Simulation summary

1. fergusonite LaNbO4 (C2/c), Au substituting for Nb, 1 in 4: PBEsol (remark: doubtful) mean distance from the doped site to its 4 nearest neighbours 1.995 Å
2. chalcopyrite zinc tin antimonide, P_Sn center, 1 out of 8: r2SCAN mean distance from the doped site to its 4 nearest neighbours 2.675 Å, change in volume per atom -1.203 %
3. CdSn7O8 (P4mm), Au_Sn center (site 1 of 7), 1 out of 14: r2SCAN+D3(BJ) mean distance from the doped site to its 4 nearest neighbours 2.544 Å
4. Cs2AgNbS4 (P-1), Pb_Ag center, 1 out of 4: HSE06 (remark: doubtful: the result may have an error that comes from the set-up or the analysis) mean distance from the doped site to its 4 nearest neighbours 2.999 Å
5. paraelectric SnPS3, As_P center, 1 out of 8: r2SCAN mean distance from the doped site to its 4 nearest neighbours 2.213 Å
6. Cu3AsS4 (P-43m), Pd_Cu center, x_Pd = 16.7%: r2SCAN mean distance from the doped site to its 4 nearest neighbours 2.346 Å, change in volume per atom 2.021 %
7. BeTe (beryllium telluride) (F-43m), Ir_Be center, 1 out of 27: r2SCAN (remark: doubtful) mean distance from the doped site to its 4 nearest neighbours 2.591 Å, change in volume per atom 0.881 %